1. Al3NP2 (P3m1, no. 156): PBEsol shear modulus (Hill average) 47.12 GPa, Young's modulus (Hill average) 122.5 GPa, elastic constant C11 161.2 GPa, elastic constant C12 68.49 GPa, elastic constant C13 59.48 GPa, elastic constant C33 232.0 GPa
2. ZrCd2 (Fd-3m): PET-OMat-S (machine-learned potential) shear modulus (Hill average) 40.26 GPa, Young's modulus (Hill average) 104.6 GPa, elastic constant C11 143.0 GPa, elastic constant C12 58.39 GPa, elastic constant C44 38.95 GPa, Poisson's ratio (Hill average) 0.299
3. Ba2SrZr3O9 (P-3m1): rigid-ion Morse (force field) shear modulus (Hill average) 102.6 GPa, Young's modulus (Hill average) 258.7 GPa, elastic constant C11 310.6 GPa, elastic constant C12 103.9 GPa, elastic constant C13 127.6 GPa, elastic constant C33 285.1 GPa
4. FeCo3PdNi3 (P-4m2, no. 115): SevenNet-0 (machine-learned potential) shear modulus (Hill average) 57.49 GPa, Young's modulus (Hill average) 157.7 GPa, elastic constant C11 237.9 GPa, elastic constant C12 186.8 GPa, elastic constant C13 185.6 GPa, elastic constant C33 247.9 GPa
5. GaAlAsSb (R3m, no. 160): PBE shear modulus (Hill average) 33.83 GPa, Young's modulus (Hill average) 84.09 GPa, elastic constant C11 105.8 GPa, elastic constant C12 32.06 GPa, elastic constant C13 25.61 GPa
6. HgCd3S3Se (P3m1, no. 156): Stillinger-Weber (force field) shear modulus (Hill average) 34.21 GPa, Young's modulus (Hill average) 86.06 GPa, elastic constant C11 106.8 GPa, elastic constant C12 36.31 GPa, elastic constant C13 33.48 GPa, elastic constant C33 112.8 GPa
7. RuCoNiSi6 (P3m1, no. 156): MACE-MPA-0 (machine-learned potential) shear modulus (Hill average) 33.63 GPa, Young's modulus (Hill average) 94.58 GPa, elastic constant C11 210.3 GPa, elastic constant C12 138.3 GPa, elastic constant C13 142.1 GPa, elastic constant C33 251.3 GPa
8. HfCrN2 (P-6m2, no. 187): PET-OMat-S (machine-learned potential) shear modulus (Hill average) 153.4 GPa, Young's modulus (Hill average) 390.7 GPa, elastic constant C11 427.8 GPa, elastic constant C12 161.4 GPa, elastic constant C13 192.8 GPa, elastic constant C33 720.0 GPa
9. Li2PbO2 (C2/c, no. 15): SevenNet-l3i5 (machine-learned potential) (remark: doubtful: it relaxed to a cell whose proportions differ from the given one's by over 8%) shear modulus (Hill average) 10.56 GPa, Young's modulus (Hill average) 28.77 GPa, Poisson's ratio (Hill average) 0.362, longitudinal speed of sound in a polycrystal 2.944 km/s, transverse speed of sound in a polycrystal 1.370 km/s, elastic Debye temperature 186.5 K
10. AlGaN2 (P3m1): MACE-MPA-0 (machine-learned potential) shear modulus (Hill average) 105.4 GPa, Young's modulus (Hill average) 261.8 GPa, elastic constant C11 322.2 GPa, elastic constant C12 114.0 GPa, elastic constant C13 70.43 GPa, elastic constant C33 366.3 GPa
11. Li2ClF (P4/mmm, no. 123): PET-MAD-S 1.6 (machine-learned potential) shear modulus (Hill average) 29.46 GPa, Young's modulus (Hill average) 72.01 GPa, elastic constant C11 89.84 GPa, elastic constant C12 12.38 GPa, elastic constant C13 24.04 GPa, elastic constant C33 88.87 GPa
12. Ga4Al3N7 (R3m): PET-MAD-S 1.6 (machine-learned potential) shear modulus (Hill average) 119.3 GPa, Young's modulus (Hill average) 297.1 GPa, Poisson's ratio (Hill average) 0.245, Vickers hardness (empirical estimate) 18.02 GPa, longitudinal speed of sound in a polycrystal 8.448 km/s, transverse speed of sound in a polycrystal 4.911 km/s